compound  system  theory  remark  free energy of the seventh intermediate, an adduct, with respect to the isolated reactants at 25 °C [kJ mol⁻¹]  Gibbs energy of the eighth intermediate relative to the separated reactants (adduct, 25 °C) [kJ/mol]  Gibbs energy of the ninth transition state relative to the separated reactants (Si-N breaks, 25 °C) [kJ/mol]  G_rel of the product complex (25 °C, reference: infinitely separated reactants) [kJ mol⁻¹]
Si-N bond breaking by H2O (H₂SO₄-assisted, aqueous, Si3N4 cluster model Si(NH₂)₂F-NHSiH₃)  3 further explicit waters, etchant at 1 mol/L, its parts already together, associative path  LC-ωPBE-D3(BJ)/SMD//B3LYP-D4  this method missed its lab check  -103.3  -110.7  -85.0  -128.8